Simulation summary

DFT-r2SCAN predicts that ScIrIn5 [P4/mmm] has a ρλ figure of merit along the worst transport axis of 23.7 ×10⁻¹⁶ Ω m².
DFT-r2SCAN gives Heusler UAu2In an elastic stiffness C11 of 129 GPa, an elastic stiffness C12 of 88.3 GPa and an elastic stiffness C44 of 26.4 GPa.
r2SCAN+rVV10 gives C8H9Cl2NO4 [P-1] a G of 7.9 GPa, a modulus of elasticity in tension of 20.1 GPa, a Poisson ratio of 0.27, a volumetric mass density of 1.73 g/cm³, a K of 12.6 GPa and an elastic anisotropy index Aᵁ of 2.9.
DFT-r2SCAN gives Rb3GdF6 [C2] a magnetic moment of 0.7 μB per atom.
DFT-r2SCAN predicts that MgAg6Sn [P4/mmm] has a Fermi-level DOS including spin-orbit effects of 0.30 per eV per atom.
r2SCAN+U predicts that KNpSnCl6 [P-31c] has a μ_Np of 3.71 μB.
DFT-r2SCAN predicts that La2Mg4RuPt [Amm2] has a G of 25.2 GPa, a modulus of elasticity in tension of 65.7 GPa, a Poisson ratio of 0.30, a volumetric mass density of 5.95 g/cm³, a K of 55.6 GPa and an elastic anisotropy index Aᵁ of 1.1.
r2SCAN+U predicts that MgCrAs2O7 [P21/c] has a hole effective mass at 14° from the c* axis of 14 m_0.
DFT-r2SCAN gives Ca2NiPd3Ge4 [P-4m2] a D(EF) of 0.47 per eV per atom.
r2SCAN+U gives PbMgMn2F8 [Cmmm] an average Bader volume of Pb of 21.1 Å³, an average Bader volume of Mg of 4.6 Å³, an average Bader volume of Mn of 10.6 Å³ and an average Bader volume of F of 15.3 Å³.
r2SCAN+rVV10 gives ZrTa2Se6 [C2/m] an EFG Vzz (Zr) of -4.72 ×10²¹ V/m², an asymmetry parameter of the electric field gradient at Zr of 0.54, an abs(CQ) for Zr of 20.1 MHz, a highest zero-field quadrupole resonance frequency of the Zr nuclei of 5.73 MHz, an EFG Vzz (Ta) of -16.1 ×10²¹ V/m² and an asymmetry parameter of the electric field gradient at Ta of 0.28.
DFT-r2SCAN gives K2CuF4 (potassium tetrafluorocuprate(II)) [Cmce] a valence band effective density of states Nv at 300 K of 1.2e+21 cm⁻³, a VB1–VB2 splitting in the spin channel of the VBM of 0.11 eV and an energy separation between the spin-up and spin-down valence-band maxima of 0.26 eV.
DFT-r2SCAN gives BaF [R-3m] a G of 11.8 GPa, a modulus of elasticity in tension of 31.4 GPa, a Poisson ratio of 0.33, a volumetric mass density of 4.29 g/cm³, a K of 31.5 GPa and an elastic anisotropy index Aᵁ of 1.2.
r2SCAN+U gives K3Zn2FeF9 [C2/m] a largest spin magnetic moment in an atom-centered sphere of 3.48 μB.
DFT-r2SCAN predicts that Y2Ru3Pd [R-3m] has an average volume per atom of 18 Å3/atom.
DFT-r2SCAN predicts that Fe5Sn [C2/m] has a μ_Sn of -0.08 μB.
DFT-r2SCAN gives CsCl-type SmZn an optical absorption per unit volume of a small spherical particle in water between 400 and 700 nm of 16 μm²/μm³ and an optical absorption per unit volume of a small spherical particle in water between 700 and 1350 nm of 5.1 μm²/μm³.
r2SCAN+U gives Sr2FeNpO6 [P21/c] an electron DOS effective mass of 5.1 m_0, an effective density of states for electrons at T = 300 K of 2.9e+20 cm⁻³, an energy separation to the next conduction band of the same spin of 0.00 eV, a separation between the spin-up and spin-down conduction band minima of 0.09 eV, a mh* of 3.4 m_0 and a density-of-states mass md* for holes of 4.9 m_0.
r2SCAN + SOC predicts that C8H16LiNO [P-1] has an energy separation of the spin-split valence bands of 0.00 meV, a spin-splitting coefficient αVB of 0.00 eV Å, a spin splitting of the conduction band of 0.00 meV and a conduction-band spin-splitting coefficient α of 0.00 eV Å.
DFT-r2SCAN predicts that Ca5Cu4 [P21/c] has a ρλ figure of merit along the worst transport axis of 27.8 ×10⁻¹⁶ Ω m².
r2SCAN+rVV10 predicts that LiTl2CuS2 [Ibam] has an energy above hull (E_hull) of 21 meV atom⁻¹, an E_coh per atom of 3.41 eV atom⁻¹, a volumetric mass density of 7.23 g/cm³ and a ΔHf (incl. SOC) of -0.596 eV atom⁻¹.
DFT-r2SCAN predicts that ScPtAl4Ge2 [R-3m] has an average volume per atom of 19 Å3/atom.
r2SCAN+rVV10 gives Ba2PtSbN [P4/mmm] a L* of 72, a CIE 1976 a* coordinate of -2, a colour coordinate b* of 11 and a CIELAB chroma C* of 12.
r2SCAN+U+rVV10 predicts that In2V3Cl8 [C2/m] has a formation energy from the elements of -1.4 eV atom⁻¹.